Simulation summary

## Ti$_6$TeSe$_5$ (Cmm2)
rev-vdW-DF2 results
remark: doubtful: it relaxed to a cell whose proportions differ from the given one's by over 8%
formation energy: -1.05 eV per atom

## NiPdSb (F$\bar{4}$3m)
GGA-PBEsol results
formation energy: -0.23 eV per atom

## Ga$_2$ZnCuLa (I$\bar{4}$m2)
PET-MAD-S 1.6 (machine-learned potential) results
formation energy: -0.54 eV per atom

## ordered PbSe$_{0.5}$Te$_{0.5}$ (I4$_1$/amd)
DFT-LDA results
remark: doubtful: it includes the strain energy of another functional's geometry
formation energy: -0.40 eV per atom

## Lu4Sc2IrO12 (P1)
HSE06 hybrid DFT results
formation energy: -3.05 eV per atom

## Pt$_2$La$_8$Se$_2$TeS$_3$ (C2/m)
HSE06 hybrid DFT results
remark: doubtful: it includes the strain energy of another functional's geometry
formation energy: -1.93 eV per atom

## GaPd$_2$Sr (P6$_3$/mmc)
GGA-PBEsol results
formation energy: -0.69 eV per atom

## La4Y4Sc (I4/mmm)
OFR2 results
remark: doubtful: it includes the strain energy of another functional's geometry
formation energy: 0.05 eV per atom

## ordered In$_{0.25}$Ga$_{0.75}$Se (Pm$\bar{3}$m)
optB88-vdW results
formation energy: -0.45 eV per atom

## AlLiS$_2$ (I$\bar{4}$2d)
r2SCAN meta-GGA results
formation energy: -1.49 eV per atom

## AlCuSSe (Cc)
r2SCAN meta-GGA results
formation energy: -0.87 eV per atom

## ordered AlP$_{0.5}$As$_{0.5}$ (Pca2$_1$)
SCAN results
remark: doubtful: it includes the strain energy of another functional's geometry
formation energy: -0.49 eV per atom

## Sn$_2$ZrSe$_6$ (P$\bar{3}$1m), nanosheet, 1 layer
r2SCAN meta-GGA results
remark: doubtful: it includes the strain energy of another functional's geometry
formation energy: -0.73 eV per atom

## TaNb2Mo9 (Immm)
HSE06 hybrid DFT results
formation energy: -0.10 eV per atom

## ZrScTe (P4/nmm)
r2SCAN meta-GGA results
formation energy: -0.84 eV per atom

## Al$_2$TaTi$_3$C$_2$ (P3m1)
HSE06 hybrid DFT results
remark: doubtful: it includes the strain energy of another functional's geometry
formation energy: -0.83 eV per atom

## Al$_4$CuAg$_2$Ir (P3m1)
r²SCAN+SOC results
remark: doubtful: it includes the strain energy of another functional's geometry
formation energy: -0.29 eV per atom

## SnMg$_4$GeO$_8$ (Cm)
HSE06 hybrid DFT results
formation energy: -2.31 eV per atom

## Al$_5$LiS$_4$Se$_4$ (P$\bar{4}$2m)
HSE06 hybrid DFT results
formation energy: -1.13 eV per atom

## Ga$_3$YLa$_2$N$_6$ (C2)
PET-OMAD-S (machine-learned potential) results
formation energy: -0.88 eV per atom

## Y$_2$GeAs (Cmcm)
r2SCAN meta-GGA results
formation energy: -1.40 eV per atom

## Zn$_2$Zr$_4$ON (Amm2)
optPBE-vdW results
formation energy: -1.29 eV per atom

## Zn$_2$NiSc$_3$ (Cmmm)
N12 results
remark: doubtful: it includes the strain energy of another functional's geometry
formation energy: -0.35 eV per atom

## In$_4$TlI$_5$ (Immm)
HSE06 hybrid DFT results
formation energy: -0.62 eV per atom